Calculated properties

CrSe (space group P63mc) was studied in LDA (remark: doubtful: it includes the strain energy of another functional's geometry), where its energy per atom referenced to the NiAs-type structure equals 232.2 meV atom⁻¹.
Within GGA-PBEsol, V3Nb3CN5 (space group Cm) is found to have a ΔHf of -1.14 eV atom⁻¹.